Calculated properties

amorphous HfO₂ with 6.7×10¹⁴ OH/cm², reaction MoCl5 → MoCl4* + Cl* at a full inhibitor layer of (dimethylamino)trimethylsilane (bound by SiMe3(NMe2) + H* → SiC3H9* + C2H7N; 2.5 per nm²), 1.19 nm² surface unit cell | r²SCAN+rVV10 (remark: not checked against measurements; one patch of a glass that a learned potential made) | transition-state level, with the zero of energy at the separated reactants 0.33 eV | ΔE‡ (from the adsorbed state) 1.06 eV | TS energy on the inhibited surface relative to that on the uninhibited surface, each at its best site 2.90 eV | E(adsorbed products) − E(separated reactants) 0.09 eV
a single Al adatom on Cu(111) under 1.5% of biaxial tension | RPBE (remark: not checked against measurements) | Ea for hopping along the fast-diffusion direction 0.043 eV
hydroxylated α-cristobalite SiO₂(101) (single silanols, 4.9 OH/nm²), band of the skeletal bend at C bonded to Mo and O (mixed with the skeletal bend at Mo bonded to five C and O; the 2nd highest in wavenumber of 4 such; 3 modes per cell) at the reacting site after the step Mo(CO)6 → Mo(CO)5* + CO, 1.6 nm² supercell | PBEsol (remark: not checked against measurements; the product may have lower forms) | infrared intensity I⊥ (per cell, field perpendicular to the surface plane) 0.1 km/mol
bare (0001) face of cobalt, reaction Ru(EtCp)2 → Ru(EtCp)* + EtCp* (Ru(EtCp)2 = bis(ethylcyclopentadienyl)ruthenium) at a full inhibitor layer of butanethiol (bound by BuSH → C4H9S* + ½ H2; 6.1 per nm²), 1.47 nm² supercell, gas pressure 10 Pa | transition-state theory on r²SCAN+rVV10 (remark: not checked against measurements; a surface atom is drawn up, over an unknown barrier; from a constrained structure, not a true saddle; the top may be a constrained point on the way into the layer; with estimated vibrations) | log10(A / s⁻¹) for the reaction from the adsorbed state at 250 °C 13.1 | base-10 logarithm of the unimolecular rate constant from the adsorbed state in s⁻¹ at 250 °C -32.9
gaseous Ga(C14H26N3)(Et)2 (C14H26N3 has SMILES CC(C)(C)NCc1ccc(CNC(C)(C)C)[n-]1), from the crystal with space group P21/c, 4 formula units per primitive cell, hypothetical packing copied from the Al analogue | rev-vdW-DF2 | permanent dipole moment 2.45 D | Ga-N bond length (avg.) 2.235 Å | Ga-C bond length (avg.) 1.989 Å
gaseous ReO2Cl⁺, doublet, cation of: chlorodioxorhenium | ωB97X-D3(BJ) | Hirshfeld charge of the rhenium atom 1.07 e | Hirshfeld charge per O atom -0.11 e | Hirshfeld charge of the chlorine atom 0.14 e | spin population (Hirshfeld) of the rhenium atom 0.90 | Hirshfeld atomic spin population of each O 0.03 | spin population (Hirshfeld) of the chlorine atom 0.03
CH₃COOH(aq) + Si(OH)(OSiH₃)₃(aq) → Si(OSiH₃)₃(OC(O)(CH₃))(aq) + H₂O(aq), in pure water, 1 M undissociated molecules, continuum solvation only | DLPNO-CCSD(T)/CBS//B3LYP-D4 plus ωB97M-V/SMD solvation (remark: checked against only a few measurements) | Gibbs free energy of reaction at 25 °C 20.6 kJ mol⁻¹
TS for the abstraction SiH₂Cl₂ + NH₂ → SiHCl₂ + NH₃ in the gas phase, on the doublet surface | ωB97X-D3(BJ) | imaginary frequency magnitude 999 1/cm | length of the additional Si-N bond between the two reactants 3.01 Å | bond order (Mayer) of the additional Si···N bonding interaction between the reactants 0.14 | Hirshfeld fragment charge (first reactant) 0.02 e | excess of spin-up over spin-down electrons on the first reactant's atoms 0.32
gallium(III) nitride (GaN), B-Zn pair (B_Ga–Zn_Ga), charge -1, C1 symmetry, local vibrational mode: the 2nd highest of 8 | RPBE at r²SCAN's lattice (remark: may lie within the host's longitudinal optical band) | mode frequency (harmonic) 753 1/cm
gas-phase ion-pair formation e⁻ + ZnMe(iBu) → ZnMe⁻ + iBu⁺ (rearranged) + e⁻ | PBE0-D3(BJ)//ωB97X-D3(BJ) (remark: not checked against measurements) | reaction threshold energy from thermochemistry at 0 K 8.54 eV
nickel (Ni) (Fm3̄m), H bound to a monovacancy, ferromagnetic phase exposed to H₂ at 1 bar, equilibrated vacancy population, in the absence of compound formation | r²SCAN on rescaled RPBE geometries (remark: not checked against measurements; this functional tends to overestimate metals' moments) | log10 of the hydrogen solubility (atoms per host atom) at 100 °C -21.1 | log10 of the hydrogen solubility (atoms per host atom) at 400 °C -12.8 | log10 of the hydrogen solubility (atoms per host atom) at 800 °C -8.8
reaction Pt(cyclo[CCHCHCHCH])* → Pt* + cyclo[CCHCHCHCH]* on Si-terminated PtSi(011) (axes b < a < c) | harmonic transition-state theory on optB88-vdW//rev-vdW-DF2 (remark: the same calculation in rev-vdW-DF2 missed its lab check on barriers; the saddle has no imaginary mode on a rigid slab) | log10 k_fwd (s⁻¹) at 200 °C 5.0 | log10 k_fwd (s⁻¹) at 300 °C 6.4 | log10 k_fwd (s⁻¹) at 400 °C 7.4 | 300 °C reverse rate constant per site at unit coverages, log10(k/s⁻¹) 10.1
gaseous SnH2Me, name: dihydrido(methyl)tin | r²SCAN-D4//ωB97X-D3(BJ) (remark: not checked against measurements) | vertical ionization energy 8.00 eV | adiabatic ionization potential 7.22 eV | vertical electron affinity 1.02 eV | adiabatic electron affinity 1.67 eV | vertical detachment energy of the anion 2.05 eV
reactant complex of the gas-phase reaction CoCp(CO) + C6H5OH → CoH(OC6H5)Cp(CO), triplet; second reactant: a molecular model of a phenolic hydroxyl; surface modeled: an oxidised carbon mask, or a resist | ωB97M-V//ωB97X-D3(BJ) (remark: not checked against measurements) | enthalpy at 298 K with respect to the infinitely separated reactants -30.5 kJ mol⁻¹
V,N-codoped t-Hf₀.₅Zr₀.₅O₂ (P42/nmc) with 6.25% V on the cation sublattice and 3.12% N on the anion sublattice, 0 GPa, Hf₁₅Zr₁₅V₂O₆₂N₂ quasirandom supercell, single configuration | r²SCAN+rVV10 (remark: the cell is held, and may deform if free) | effective polar phonon frequency 188 1/cm
Al(CH3CH(CH3)O)Cl2 adsorbed on Al-terminated γ-TiAl(110) | rev-vdW-DF2 (remark: this method missed its lab check on binding energies) | Gibbs adsorption energy within the harmonic approximation at 200 °C and 10 Pa -1.17 eV | Gibbs adsorption energy within the harmonic approximation at 300 °C and 10 Pa -0.88 eV | Gibbs adsorption energy within the harmonic approximation at 400 °C and 10 Pa -0.60 eV
reaction Co(iPr-amd)2* → Co(CH3CH(CH3)NC(CH3)NC(CH3)CH3)(iPr-amd)* + H* on Co/Si-terminated CoSi(100), iPr-amd: N,N'-diisopropylacetamidinate | harmonic transition-state theory on optB88-vdW//rev-vdW-DF2 (remark: the same calculation in rev-vdW-DF2 missed its lab check on barriers; close to its periodic image, so may depend on the cell's size) | log10 k_fwd (s⁻¹) at 200 °C 5.5 | log10 k_fwd (s⁻¹) at 300 °C 6.8 | log10 k_fwd (s⁻¹) at 400 °C 7.7
a C vacancy near the interface of SiO2 on the polar faces of 4H-SiC, 3.8 Å into the 4H-SiC from interface 1, the Si face, (0001), of 4H-SiC against SiO2 | TASK (remark: one site in one model; the same calculation in HSE06 missed its lab check) | position of the +2/+1 charge transition level relative to the valence-band maximum of 4H-SiC 1.14 eV | position of the +1/0 charge transition level relative to the valence-band maximum of 4H-SiC 1.41 eV | position of the 0/-1 charge transition level relative to the valence-band maximum of 4H-SiC 2.24 eV | position of the -1/-2 charge transition level relative to the valence-band maximum of 4H-SiC 2.26 eV
Be/Ti co-substituted wurtzite GaN with cation-site fractions of 16.7% Be and 16.7% Ti, 0 GPa, Ga₃₂Be₈Ti₈N₄₈ quasirandom supercell, single configuration | r²SCAN+rVV10 (remark: this method missed its lab check) | ion-clamped dielectric constant perpendicular to c 5.95 | extraordinary component of the high-frequency dielectric tensor, E ∥ c 6.22
amorphous In-Ga-Zn oxide (In:Ga:Zn = 4:2:3), In atom (bonded to 5 O at 2.08 to 2.20 Å), defect-free, quenched sample 1 | LAK on r²SCAN geometries (remark: such values missed their lab check, which had only other elements; a learned potential made the glass) | C_Q(¹¹⁵In) 115 MHz
In(OH)₂(H₂O)–PH₂ + H₃O⁺(aq) (In–P acid hydrolysis, InP cluster model), with 3 extra water molecules treated explicitly, 1 mol L⁻¹ etchant, via hydrolysis | DLPNO-CCSD(T)/CBS//B3LYP-D4 plus ωB97M-V/SMD solvation (remark: this method missed its lab check; the metal has fewer neighbors than in many solids, so may react far more easily than its film; the metal may hold too few waters; ωB97M-V's barriers on metals are below measured ones) | overall free-energy barrier ΔG‡ (25 °C, largest climb from the reactants or any earlier minimum) 98.4 kJ mol⁻¹ | log10 of the pseudo-first-order Eyring rate constant per bond in s⁻¹ at 25 °C and 1 mol/L etchant -4.4
gas-phase dissociative ionization e⁻ + InMe2(vinyl) → InMe2⁺ + C2H3 + 2 e⁻ | CCSD(T)//ωB97X-D3(BJ) (remark: not checked against measurements) | reaction threshold energy from thermochemistry at 0 K 8.96 eV
Ge-substituted Pca2₁ Hf₀.₅Zr₀.₅O₂, 3.12% of cation sites, 0 GPa, Zr₁₆Hf₁₅GeO₆₄ quasirandom supercell, single configuration | r2SCAN (remark: not checked against measurements) | computed Eg (counting any defect levels) 4.42 eV
gas-phase dissociative electron attachment e⁻ + ZnCl(hfac) → Zn(hfac) + Cl⁻, hfac: hexafluoroacetylacetonato | r²SCAN-D4//ωB97X-D3(BJ) (remark: not checked against measurements) | reaction threshold energy from thermochemistry at 0 K 0.84 eV